When the reaction O-H* + O-ZrCl3* → (O)2ZrCl2* + HCl (later ligand exchange; following O-H* + ZrCl4 → O-ZrCl3* + HCl; the grafted Zr is bonded to one O and one OH of the surface) on amorphous SiO2 with 4.1 OH per nm² (1.45 nm² cell) is calculated with ωB97M-V//r2SCAN+rVV10 (remark: r2SCAN+rVV10 missed its lab check on barriers; a higher saddle may lie on the way; one patch of a glass that a learned potential made; the saddle may be that of another motion), the activation energy E_a is 0.57 eV, the ΔE‡_rev (adsorbed products) is 0.02 eV and the overall activation energy, largest rise from any state to a later one, with desorption included is 0.84 eV.